Formula, System, Functional, Remark, Result
amorphous 1:1:4 indium-gallium-zinc oxide, "Zn atom (bonded to 4 O at 1.91 to 2.07 Å), no defects, quench #6", r²SCAN with semicore states, such values missed their lab check; a learned potential made the glass, zinc-67 quadrupolar coupling C_Q 21.4 MHz
amorphous GaZnO_x (Ga/Zn = 1/5), "Zn atom (bonded to 4 O; 2.54 Å from the defect) at interstitial H (charge +1; as a hydroxyl; nearest metals Zn at 2.4 Å, Zn at 2.5 Å, Zn at 2.5 Å, Zn at 2.6 Å and Zn at 2.6 Å)", HSE06 on r²SCAN geometries, such values missed their lab check; a learned potential made the glass, zinc-67 quadrupolar coupling C_Q 22.9 MHz
amorphous InZnO_x (In/Zn = 1/5), "Zn atom (bonded to 4 O; 3.57 Å from the defect) (the higher in coupling of 2 such) at an O vacancy (charge 0; the missing O was bonded to 1 In and 3 Zn; nearest metals Zn at 1.7 Å, Zn at 1.7 Å, Zn at 1.7 Å, In at 2.5 Å and In at 3.4 Å)", DFT-r2SCAN, such values missed their lab check; a learned potential made the glass, zinc-67 quadrupolar coupling C_Q 33.4 MHz; η_Q 0.37
amorphous GaZnO_x (Ga/Zn = 1/1), "Zn atom (bonded to 4 O; 3.92 Å from the defect) at an O vacancy with one H 2.4 Å away (charge -1; as H on metal; the missing O was bonded to 1 Ga and 2 Zn; the metals nearest to the vacant site are Ga at 1.4 Å, Zn at 1.6 Å, Zn at 1.7 Å, Ga at 3.3 Å and Ga at 3.4 Å)", DFT-r2SCAN, such values missed their lab check; a learned potential made the glass; metals trap two of the electrons, zinc-67 quadrupolar coupling C_Q -8.0 MHz; η_Q 0.77